Calculated properties

compound & symmetry & system & functional & remark & result \\
\hline
Ca(SCN)2 & C2/c & Li on Ca's site & r2SCAN with HSE06 band edges & further charges may be stable & number of unpaired electrons in the 0 charge state 1; number of unpaired electrons in the -1 charge state 0.00 \\
ordered Ge$_{0.3125}$Si$_{0.6875}$ & P1 & nitrogen-on-germanium substitution, site 1a at 0.0 0.87 0.37 & r2SCAN with HSE06 band edges & - & number of unpaired electrons in the +1 charge state 0.00; number of unpaired electrons in the 0 charge state 1; number of unpaired electrons in the -1 charge state 0.00 \\
ordered Sr$_{0.5}$Ca$_{0.5}$P & P$\bar{6}$2m & sulfur-on-phosphorus substitution, site 4h at 1/3 2/3 0.31 & r2SCAN+rVV10 with HSE06 band edges & - & number of unpaired electrons in the +1 charge state 0.00; number of unpaired electrons in the 0 charge state 1; number of unpaired electrons in the -1 charge state 0.00 \\
ordered Ga$_{0.75}$Al$_{0.25}$N & Pm & nitrogen-on-aluminum antisite defect & r2SCAN with HSE06 band edges & - & number of unpaired electrons in the +2 charge state 0.00; number of unpaired electrons in the +1 charge state 1; number of unpaired electrons in the 0 charge state 0.00; number of unpaired electrons in the -1 charge state 1; number of unpaired electrons in the -2 charge state 0.00 \\
cubic InP & F$\bar{4}$3m & chromium-on-indium substitution & r2SCAN+rVV10 with HSE06 band edges & - & number of unpaired electrons in the +1 charge state 2; number of unpaired electrons in the 0 charge state 3; number of unpaired electrons in the -1 charge state 4 \\
In2Ti2O7 & C2/m & Al on Ti's site & r2SCAN with HSE06 band edges & - & number of unpaired electrons in the +2 charge state 1; number of unpaired electrons in the +1 charge state 0.00; number of unpaired electrons in the 0 charge state 1; number of unpaired electrons in the -1 charge state 0.00 \\
Ag$_{2}$Mo$_{2}$O$_{7}$ & P$\bar{1}$ & strontium-on-silver substitution, site 2i at 0.23 0.73 0.54 & r2SCAN with HSE06 band edges & further charges may be stable & number of unpaired electrons in the +1 charge state 0.00; number of unpaired electrons in the 0 charge state 1 \\
NdGa$_{3}$(BO$_{3}$)$_{4}$ & R32 & gallium-site vacancy & r2SCAN with HSE06 band edges & - & number of unpaired electrons in the -2 charge state 1; number of unpaired electrons in the -3 charge state 0.00 \\